Formula  Space group  System  Theory  Remark  Result
TiW3  Fm-3m  (1 1 0) slab, thickness t = 11.1 Å  LDA  -  DOS near EF (about ±0.2 eV) 0.867 states/eV per atom
IrRhIn2  Fm-3m  (1 1 0) slab, thickness t = 6.8 Å  HSE06  doubtful  DOS near EF (about ±0.2 eV) 0.403 states/eV per atom
MgInSnBi  -  (110) thin film, thickness ≈ 7 Å, indices referred to the ordered cell, Tl substituted for the outermost In  vdW-DF3-opt1  doubtful  DOS near EF (about ±0.2 eV) 0.517 states/eV per atom
Fe3RhCo2  P4/mmm  (110) surface, 8.1 Å film  HISS  -  DOS near EF (about ±0.2 eV) 0.098 states/eV per atom; spin polarization near EF 58.53 %; maximum local spin moment 3.477 μB
MnP-type tungsten monophosphide  Pnma  (0 1 0) slab, thickness t = 4.8 Å  r²SCAN+SOC  -  DOS near EF (about ±0.2 eV) 0.473 states/eV per atom
Ti4Fe5Ga  P4/mmm  (101) surface, 5.7 Å film  PBEsol  -  DOS near EF (about ±0.2 eV) 0.808 states/eV per atom; spin polarization near EF -16.80 %; maximum local spin moment 2.575 μB
Mo2CoNi2Si4  P-3m1  (10-10) slab, thickness t = 13.0 Å  SG4  -  DOS near EF (about ±0.2 eV) 0.767 states/eV per atom
Fe2CoPt  I-4m2  (1 0 0) slab, thickness t = 7.2 Å  HSE06  doubtful: the cells may be in different spin or electronic states, so their differences needn't come from the stated change  DOS near EF (about ±0.2 eV) 0.237 states/eV per atom; spin polarization near EF -13.82 %; maximum local spin moment 3.403 μB
Mg3Pd2Ag3  P-62m  (10-10) surface, 12.6 Å film  mBEEF  -  DOS near EF (about ±0.2 eV) 0.300 states/eV per atom
NiPo (nickel polonide)  P6_3/mmc  (10-10) slab, thickness t = 10.8 Å  r2SCAN  -  DOS near EF (about ±0.2 eV) 0.575 states/eV per atom
Nb8V2Mo  -  (100) film, about 8 Å thick (on the ordered crystal's own axes)  r2SCAN  -  DOS near EF (about ±0.2 eV) 1.293 states/eV per atom
Ca2CuGe2  C2/m  (0 1 0) slab, thickness t = 8.6 Å  HSE06  -  DOS near EF (about ±0.2 eV) 0.268 states/eV per atom
Mg2YNi  Cmcm  (1 1 0) slab, thickness t = 11.1 Å  TM  -  DOS near EF (about ±0.2 eV) 0.750 states/eV per atom
Cu7GaSi2  I4/mmm  (100) surface, 7.9 Å film  r²SCAN+SOC  -  DOS near EF (about ±0.2 eV) 0.332 states/eV per atom
LaUAs2  P4/mmm  (1 1 0) slab, thickness t = 11.8 Å  PBEsol+D3(BJ)  -  DOS near EF (about ±0.2 eV) 2.010 states/eV per atom; spin polarization near EF 82.83 %; maximum local spin moment 2.183 μB
LaZnAsN  P6_3mc  (11-20) slab, thickness t = 4.0 Å  GAM  -  DOS near EF (about ±0.2 eV) 1.025 states/eV per atom
SrNiAgGe  P4/nmm  (1 0 0) slab, thickness t = 4.0 Å  LDA  -  DOS near EF (about ±0.2 eV) 0.858 states/eV per atom
TiVC  I41md  (110) surface, 6.4 Å film  PBEsol  -  DOS near EF (about ±0.2 eV) 0.885 states/eV per atom
Pd7ZnSb2As2  I4/mmm  (0 0 1) slab, thickness t = 14.9 Å  PBEsol  doubtful  DOS near EF (about ±0.2 eV) 0.465 states/eV per atom
Au2Sb  P63/mmc  (11-20) surface, 10.4 Å film  PBEsol  doubtful  DOS near EF (about ±0.2 eV) 0.536 states/eV per atom
VWTaC3  P3m1  -  HSE06  -  DOS near EF (about ±0.2 eV) 0.395 states/eV per atom
Ti3AgS6  R-3  (11-20) slab, thickness t = 11.7 Å  HSE06  -  DOS near EF (about ±0.2 eV) 0.276 states/eV per atom
NpSe  Fm-3m  (110) surface, 8.0 Å film  r2SCAN  -  DOS near EF (about ±0.2 eV) 0.669 states/eV per atom; spin polarization near EF 56.46 %; maximum local spin moment 4.259 μB
NbV2Mo  P4/mmm  (1 1 0) slab, thickness t = 6.5 Å  r2SCAN  -  DOS near EF (about ±0.2 eV) 1.327 states/eV per atom